Computed values

## wurtzite ZnO [P63mc], Na on Zn's site next to Na on Zn's site, charge -1, spin 1/2, about Cs symmetry, nucleus: Na with 4 O at 2.15 to 2.25 Å, part of the defect, 2.25 Å from the atom with the most spin
PBEsol on HSE06 geometries results
remark: another electronic state than HSE06's; the isotropic part lacks core polarization
a_iso(²³Na): -4.34 MHz
²³Na dipolar hyperfine coupling T (A∥ = a_iso + 2T): 2.49 MHz